Calculated properties

Within r2SCAN+rVV10, rhombohedral cadmium zinc sulfide CdZn₆S₇ (space group R3m, #160) (remark: doubtful: it includes the strain energy of another functional's geometry) is found to have a formation enthalpy of -0.98 eV/atom.

Cd5ZnTe2S2Se2 (space group Cm) was studied in r2SCAN+SOC (remark: doubtful: it includes the strain energy of another functional's geometry), where its formation enthalpy equals -0.69 eV/atom.